The band of the bend of OH bonded to Si (mixed with the Si-O stretch of OH bonded to Si; motion of the slab's own bonds; the 4th highest in wavenumber of 6 such; one mode per cell) at the reacting site before the step Si-O-H* + HfCl4 → Si-O-HfCl3* + HCl (earlier: SiCl4 binds at O-H and loses Cl as HCl, then H2O replaces the grafted group's Cl with OH, releasing HCl (three times)) on α-cristobalite SiO2(101) surface with 4.9 single silanol groups per nm² (1.6 nm² cell) was studied in PBEsol (remark: such values missed their lab check in r2SCAN+rVV10), where its harmonic frequency ω equals 1014 cm-1.